First-principles data

With ωB97M-V/SMD//B3LYP-D4, we obtain for intermediate 2 of the aqueous AlCl2(H2O)-PH2 + HBr reaction (Al-P bond breaking, cluster model of AlP) (3 further explicit waters, etchant at 1 mol/L, its parts already together, a path on which the metal first binds the new group; at this point: with the bond whole and a new group other than water on the metal) an Al(central)–P(leaving) Wiberg index of 0.50, an IAO atomic charge at the Al centre of 0.95 e, an IAO-derived partial atomic charge on the P being displaced of 0.25 e and a Wiberg bond index of the newly formed Al–Br bond of 0.53.
With DFT-r2SCAN, we obtain for La-site Cr (CrLa) in A-La2O3 (net magnetization 3 μB (q = 0), 4 μB (q = -1)) (remark: this method missed its lab check) a transition level ε(0/−1) measured from the VBM of 2.52 eV and a transition level ε(0/−1) measured down from the CBM of 1.71 eV.
With HSE06 at r2SCAN's lattice, we obtain for C on As's site next to a vacancy of As in zinc-blende GaAs in F-43m (charge +2, Cs symmetry, local vibrational mode: the 3rd highest of 3, mainly a stretch of Ga-C) a harmonic mode frequency ω (64-site supercell, Brillouin zone sampled at one point) of 509 cm⁻¹.
Calculations on Ga on Zr's site next to N on O's site in monoclinic ZrO2 in P21/c (charge +2, on the O site with 3 Zr at 2.05 to 2.16 Å, atom: Zr with 6 O at 2.03 to 2.25 Å and 1 N at 2.43 Å, 2.2 Å from the defect) with HSE06 ΔSCF on r2SCAN geometries (remark: such values missed their lab check, which had only other elements) yield a Zr 3d core-level binding energy shift from the defect-free crystal of 0.35 eV.
With RPBE//rev-vdW-DF2, we obtain for the reaction SiClF3* → SiClF2* + F* on Si-terminated HfSi(210) (axes b < c < a) (remark: not checked against measurements) a reaction energy at infinite separation of the adsorbed species of -1.08 eV.
With RPBE//r2SCAN+rVV10, we obtain for the reaction O-H* + Sn(hmds)2 → O-Sn(hmds)* + SiMe3(NHSiMe3) (first ligand exchange; hmds = bis(trimethylsilyl)amido) on hydroxylated rutile SnO2(110) with 4.7 terminal OH and 4.7 bridging OH per nm² (1.29 nm² supercell) (remark: not checked against measurements; sensitive to the slab's thickness) a binding energy before reaction (negative if bound) of 1.51 eV and an energy of the separated products relative to the separated reactants, at the best site found of -0.68 eV.
Calculations on a Ga atom (bonded to 4 O at 1.85 to 1.89 Å) in amorphous In-Ga oxide (In:Ga = 1:5) (defect-free, quenched sample 4) with LAK on r2SCAN geometries (remark: such values missed their lab check; a learned potential made the glass; the sign means little, as η is near 1) yield a quadrupole interaction constant C_Q of the ⁷¹Ga nucleus of -12.2 MHz.
Calculations on a surface Hf atom (bonded to 3 O and 3 F; 2.7 Å below the adsorbate-free surface's top heavy atom) beside intact adsorbed N2H4 on amorphous HfO2 with 6.7 F per nm² (coverage 0.84 per nm²) with r2SCAN on r2SCAN+rVV10 geometries (remark: one small patch, and a learned potential made the glass; the surface is metastable, as it has a lower form; a bond of the surface opens) yield a Q_Bader of Hf (ground state) of 2.67 e and a Hf Bader charge (core-hole state, incl. hole charge) of 2.83 e.